First-principles data

Formula	Symmetry	Case	Theory	Remark	Result
CaMnSi	P4/nmm	neutral silicon-on-manganese antisite, 24 atoms per supercell	r2SCAN+rVV10	-	electronic DOS in a window of about ±0.4 eV centered on the Fermi energy 0.573 states/eV per atom; DOS spin polarization near E_F -24.55 %; M_tot per cell 18.8 μ_B; highest spin moment of any atom 3.303 μ_B
Sc2TiRu3	P-3m1	-	DFT-PBEsol	-	V/N 15.2 Å^3/atom
Mg₂Si	Fm3̄m	silver substitutional on magnesium, 1 of 32 replaced	DFT-r2SCAN	-	lattice parameter a 6.330 Å; avg. dopant–NN distance (4 neighbors) 2.769 Å; relative change in volume per atom -0.394 %
(112̄0)-oriented Sc₃AlN₄ surface	R3̄m	slab thickness = 7.7 Å	DFT-HSE06	-	calculated E_g (direct) 1.330 eV
Sc₆GaTe₂	P6̄2m	-	SCAN	doubtful: it includes the strain energy of another functional's geometry	ΔE_f -0.80 eV/atom
NbWS₃Te	P3m1	antimony substitutional on tellurium, (0001) biaxial strain ε_∥ = +0.8% (ordered-cell indexing), 1 of 4 sublattice sites	DFT (LDA)	doubtful: it includes the strain energy of another functional's geometry	energy of substitution 1.11 eV
bcc K	-	neutral potassium interstitial, 32 atoms per supercell	DFT-PBEsol	-	electronic DOS in a window of about ±0.4 eV centered on the Fermi energy 0.771 states/eV per atom
InSc₃N₄	Pmm2	-	DFT-PBE	-	V/N 14.0 Å^3/atom
(112̄0)-oriented CsBiF₆ surface	R3̄	slab thickness = 4.1 Å	DFT-PBE	-	IP 9.36 eV
Sb₂SeSTe	P2/m	nanosheet, 1-layer-thick film	PBE+D3(BJ)	-	IP 5.63 eV
SiO₂	P1	neutral hydrogen interstitial, 24 atoms per supercell	rVV10	-	M_tot per cell 1 μ_B; highest spin moment of any atom 0.378 μ_B
Sc₂Ge₂S₅	P3̄m1	-	HSE03	-	calculated band gap 1.24 eV
spinel CdCr₂Se₄	Fd3̄m	titanium substitutional on chromium, x_Ti = 25%	DFT (LDA)	doubtful: the moment doesn't fit the electron count, so bands are partly filled on this k-mesh	M_tot per cell 9.851 μ_B; highest spin moment of any atom 2.839 μ_B
Ga2AlP2As	P3m1	-	SevenNet-0 (machine-learned potential)	-	frequency of the lowest Γ-point optical mode (negative values denote imaginary frequencies) 66.51 cm⁻¹
(1 1 0)-oriented ZrTiSi₄ surface	F222	slab thickness = 6.4 Å	DFT-PBE	doubtful: it includes the strain energy of another functional's geometry	surface energy γ 2.10 J/m²
L12 PdAu3	Pm-3m	(111) surface, 9.3 Å film	DFT-PBEsol	doubtful	electronic DOS in a window of about ±0.2 eV centered on the Fermi energy 0.400 states/eV per atom